DFT results

formula	space group	method	result
BaCaZn3	Cmcm	r2SCAN	N_5d(EF) of Ba in states/(eV·Ba atom) 1.31; N_3d(EF) of Ca in states/(eV·Ca atom) 0.72; N_3d(EF) of Zn in states/(eV·Zn atom) 0.006
TbNi4Cd	F-43m	r2SCAN	N_5d(EF) of Tb in states/(eV·Tb atom) 0.16; N_3d(EF) of Ni in states/(eV·Ni atom) 0.59; N_4d(EF) of Cd in states/(eV·Cd atom) 0.004
Ca2Ru2Rh3B4	Fmmm	r2SCAN	N_3d(EF) of Ca in states/(eV·Ca atom) 0.22; N_4d(EF) of Ru in states/(eV·Ru atom) 0.68; N_4d(EF) of Rh in states/(eV·Rh atom) 0.52; N_2p(EF) of B in states/(eV·B atom) 0.34
La2Pd3PtAs4	P-4m2	r2SCAN	N_5d(EF) of La in states/(eV·La atom) 0.32; N_4f(EF) of La in states/(eV·La atom) 0.085; N_4d(EF) of Pd in states/(eV·Pd atom) 0.22; N_5d(EF) of Pt in states/(eV·Pt atom) 0.33; N_4s(EF) of As in states/(eV·As atom) 0.025; N_4p(EF) of As in states/(eV·As atom) 0.29
NbIr2Cu	I4/mmm	r2SCAN	N_4d(EF) of Nb in states/(eV·Nb atom) 0.42; N_5d(EF) of Ir in states/(eV·Ir atom) 0.57; N_3d(EF) of Cu in states/(eV·Cu atom) 0.17
HfRuPtZn	F-43m	r2SCAN	N_5d(EF) of Hf in states/(eV·Hf atom) 0.099; N_4d(EF) of Ru in states/(eV·Ru atom) 0.12; N_5d(EF) of Pt in states/(eV·Pt atom) 0.049; N_3d(EF) of Zn in states/(eV·Zn atom) 0.002
Ca4InGe3	Pmm2	r2SCAN	N_3d(EF) of Ca in states/(eV·Ca atom) 0.19; N_5s(EF) of In in states/(eV·In atom) 0.014; N_5p(EF) of In in states/(eV·In atom) 0.29; N_4s(EF) of Ge in states/(eV·Ge atom) 0.014; N_4p(EF) of Ge in states/(eV·Ge atom) 0.14
Ca3Pt2In3	P-62m	r2SCAN	N_3d(EF) of Ca in states/(eV·Ca atom) 0.41; N_5d(EF) of Pt in states/(eV·Pt atom) 0.31; N_5s(EF) of In in states/(eV·In atom) 0.044; N_5p(EF) of In in states/(eV·In atom) 0.87
Ca2Rh4PtSb3	P-4m2	r2SCAN	N_3d(EF) of Ca in states/(eV·Ca atom) 0.39; N_4d(EF) of Rh in states/(eV·Rh atom) 0.84; N_5d(EF) of Pt in states/(eV·Pt atom) 1.16; N_5s(EF) of Sb in states/(eV·Sb atom) 0.044; N_5p(EF) of Sb in states/(eV·Sb atom) 0.51
Rb2AlTe3O12	R-3m	r2SCAN	N_3p(EF) of Al in states/(eV·Al atom) 0.011; N_5s(EF) of Te in states/(eV·Te atom) 0.001; N_5p(EF) of Te in states/(eV·Te atom) 0.011; N_2p(EF) of O in states/(eV·O atom) 0.41
ScRuGa5	P4/mmm	r2SCAN	N_3d(EF) of Sc in states/(eV·Sc atom) 0.45; N_4d(EF) of Ru in states/(eV·Ru atom) 0.64; N_4s(EF) of Ga in states/(eV·Ga atom) 0.033; N_4p(EF) of Ga in states/(eV·Ga atom) 0.21
BaTeSe2	C222	r²SCAN+rVV10	N_5d(EF) of Ba in states/(eV·Ba atom) 0.041; N_5s(EF) of Te in states/(eV·Te atom) 0.015; N_5p(EF) of Te in states/(eV·Te atom) 0.21; N_4p(EF) of Se in states/(eV·Se atom) 0.20
Sr2Cu6Ge2P3	I4/mmm	r2SCAN	N_4d(EF) of Sr in states/(eV·Sr atom) 0.19; N_3d(EF) of Cu in states/(eV·Cu atom) 0.12; N_4s(EF) of Ge in states/(eV·Ge atom) 0.034; N_4p(EF) of Ge in states/(eV·Ge atom) 0.46; N_3p(EF) of P in states/(eV·P atom) 0.23
Sc2HfPt3Ge3	Amm2	r2SCAN	N_3d(EF) of Sc in states/(eV·Sc atom) 0.65; N_5d(EF) of Hf in states/(eV·Hf atom) 1.13; N_5d(EF) of Pt in states/(eV·Pt atom) 0.49; N_4s(EF) of Ge in states/(eV·Ge atom) 0.039; N_4p(EF) of Ge in states/(eV·Ge atom) 0.34
Au4ZnSn	P2/m	r2SCAN	N_5d(EF) of Au in states/(eV·Au atom) 0.067; N_3d(EF) of Zn in states/(eV·Zn atom) 0.007; N_5s(EF) of Sn in states/(eV·Sn atom) 0.11; N_5p(EF) of Sn in states/(eV·Sn atom) 0.38
Ba3Mg4Ga4	Immm	r2SCAN	N_5d(EF) of Ba in states/(eV·Ba atom) 0.77; N_4s(EF) of Ga in states/(eV·Ga atom) 0.016; N_4p(EF) of Ga in states/(eV·Ga atom) 1.20